According to r2SCAN, Sc2ZrIr in Cmcm, orthorhombic has a plasma frequency of 2.89 eV, a root mean square (RMS) electron velocity on the Fermi surface of 2.83 ×10⁵ m/s, a ρ·λ of 17.5 ×10⁻¹⁶ Ω m², a lowest Drude plasma frequency of 1.83 eV, a Drude plasma energy (maximum over directions) of 4.02 eV and a product of resistivity and electron mean free path along the most favourable axis of 9.32 ×10⁻¹⁶ Ω m².

At the r2SCAN level, LaPt2O4 in I41/a shows a plasma frequency of 2.76 eV, a root mean square (RMS) electron velocity on the Fermi surface of 2.29 ×10⁵ m/s, a ρ·λ of 23.8 ×10⁻¹⁶ Ω m², a lowest Drude plasma frequency of 0.63 eV, a Drude plasma energy (maximum over directions) of 3.35 eV and a product of resistivity and electron mean free path along the most favourable axis of 17.0 ×10⁻¹⁶ Ω m².

At the r2SCAN level, Ni6IrPd in P4/mmm, tetragonal shows a plasma frequency of 5.72 eV, a root mean square (RMS) electron velocity on the Fermi surface of 3.62 ×10⁵ m/s, a ρ·λ of 7.24 ×10⁻¹⁶ Ω m², a lowest Drude plasma frequency of 5.44 eV, a Drude plasma energy (maximum over directions) of 5.86 eV and a product of resistivity and electron mean free path along the most favourable axis of 6.58 ×10⁻¹⁶ Ω m².

At the r2SCAN level, Hf3CuBi in C2/m, monoclinic shows a plasma frequency of 2.64 eV, a root mean square (RMS) electron velocity on the Fermi surface of 2.72 ×10⁵ m/s, a ρ·λ of 20.5 ×10⁻¹⁶ Ω m², a lowest Drude plasma frequency of 1.70 eV, a Drude plasma energy (maximum over directions) of 3.59 eV and a product of resistivity and electron mean free path along the most favourable axis of 11.4 ×10⁻¹⁶ Ω m².

According to r2SCAN, Ag7Au2 in P-31m has a plasma frequency of 7.95 eV, a root mean square (RMS) electron velocity on the Fermi surface of 12.8 ×10⁵ m/s, a ρ·λ of 10.3 ×10⁻¹⁶ Ω m², a lowest Drude plasma frequency of 7.33 eV, a Drude plasma energy (maximum over directions) of 8.24 eV and a product of resistivity and electron mean free path along the most favourable axis of 9.63 ×10⁻¹⁶ Ω m².

At the r2SCAN level, Ta4Nb3Mo2 in P-1, triclinic shows a plasma frequency of 5.22 eV, a root mean square (RMS) electron velocity on the Fermi surface of 4.22 ×10⁵ m/s, a ρ·λ of 8.51 ×10⁻¹⁶ Ω m², a lowest Drude plasma frequency of 4.89 eV, a Drude plasma energy (maximum over directions) of 5.68 eV and a product of resistivity and electron mean free path along the most favourable axis of 7.03 ×10⁻¹⁶ Ω m².

According to r2SCAN, SrFe2Si2 in Fddd has a plasma frequency of 1.52 eV, a root mean square (RMS) electron velocity on the Fermi surface of 1.93 ×10⁵ m/s, a ρ·λ of 43.4 ×10⁻¹⁶ Ω m², a lowest Drude plasma frequency of 1.00 eV, a Drude plasma energy (maximum over directions) of 1.95 eV and a product of resistivity and electron mean free path along the most favourable axis of 27.3 ×10⁻¹⁶ Ω m².

At the r2SCAN level, PdVS2 in R-3m, rhombohedral shows a plasma frequency of 2.79 eV, a root mean square (RMS) electron velocity on the Fermi surface of 3.57 ×10⁵ m/s, a ρ·λ of 24.2 ×10⁻¹⁶ Ω m², a lowest Drude plasma frequency of 1.97 eV, a Drude plasma energy (maximum over directions) of 3.12 eV and a product of resistivity and electron mean free path along the most favourable axis of 20.1 ×10⁻¹⁶ Ω m².

At the r2SCAN level, Ca3MgGa in Pm-3m, cubic shows a plasma frequency of 3.29 eV, a root mean square (RMS) electron velocity on the Fermi surface of 4.44 ×10⁵ m/s and a ρ·λ of 22.0 ×10⁻¹⁶ Ω m².

According to r2SCAN, Ag4Al3 in C2/m, monoclinic has a plasma frequency of 6.45 eV, a root mean square (RMS) electron velocity on the Fermi surface of 9.70 ×10⁵ m/s, a ρ·λ of 12.2 ×10⁻¹⁶ Ω m², a lowest Drude plasma frequency of 5.90 eV, a Drude plasma energy (maximum over directions) of 6.86 eV and a product of resistivity and electron mean free path along the most favourable axis of 10.8 ×10⁻¹⁶ Ω m².

At the r2SCAN level, HfTaMnFe in P4mm, tetragonal shows a plasma frequency of 3.43 eV, a root mean square (RMS) electron velocity on the Fermi surface of 5.35 ×10⁵ m/s, a ρ·λ of 23.0 ×10⁻¹⁶ Ω m², a lowest Drude plasma frequency of 2.86 eV, a Drude plasma energy (maximum over directions) of 3.69 eV and a product of resistivity and electron mean free path along the most favourable axis of 19.8 ×10⁻¹⁶ Ω m².

According to r2SCAN, MgTi2 in I4/mmm, tetragonal has a plasma frequency of 2.80 eV, a root mean square (RMS) electron velocity on the Fermi surface of 3.26 ×10⁵ m/s, a ρ·λ of 26.2 ×10⁻¹⁶ Ω m², a lowest Drude plasma frequency of 2.09 eV, a Drude plasma energy (maximum over directions) of 3.10 eV and a product of resistivity and electron mean free path along the most favourable axis of 20.2 ×10⁻¹⁶ Ω m².

At the r2SCAN level, La5Mg3 in P4/mmm, tetragonal shows a plasma frequency of 2.81 eV, a root mean square (RMS) electron velocity on the Fermi surface of 3.41 ×10⁵ m/s, a ρ·λ of 23.5 ×10⁻¹⁶ Ω m², a lowest Drude plasma frequency of 1.72 eV, a Drude plasma energy (maximum over directions) of 3.22 eV and a product of resistivity and electron mean free path along the most favourable axis of 18.1 ×10⁻¹⁶ Ω m².

According to r²SCAN+rVV10, K6HgO2 in P-31m, trigonal has a plasma frequency of 1.28 eV, a root mean square (RMS) electron velocity on the Fermi surface of 2.69 ×10⁵ m/s, a ρ·λ of 85.2 ×10⁻¹⁶ Ω m², a lowest Drude plasma frequency of 1.18 eV, a Drude plasma energy (maximum over directions) of 1.33 eV and a product of resistivity and electron mean free path along the most favourable axis of 79.4 ×10⁻¹⁶ Ω m².

According to r2SCAN, AcNiSn2 in Cmcm, orthorhombic has a plasma frequency of 3.90 eV, a root mean square (RMS) electron velocity on the Fermi surface of 5.70 ×10⁵ m/s, a ρ·λ of 19.9 ×10⁻¹⁶ Ω m², a lowest Drude plasma frequency of 3.14 eV, a Drude plasma energy (maximum over directions) of 4.27 eV and a product of resistivity and electron mean free path along the most favourable axis of 17.0 ×10⁻¹⁶ Ω m².

At the r²SCAN+rVV10 level, NaI2 in C2/c, monoclinic shows a plasma frequency of 4.42 eV, a root mean square (RMS) electron velocity on the Fermi surface of 13.2 ×10⁵ m/s, a ρ·λ of 33.3 ×10⁻¹⁶ Ω m², a lowest Drude plasma frequency of 0.35 eV, a Drude plasma energy (maximum over directions) of 7.17 eV and a product of resistivity and electron mean free path along the most favourable axis of 12.7 ×10⁻¹⁶ Ω m².